MN15-L run on Ga4Al2N5As (P3m1), C substituting for N (site 5 of 5), 1 in 15 finished: DOS within ~0.4 eV of E_F = 0.040 states/eV per atom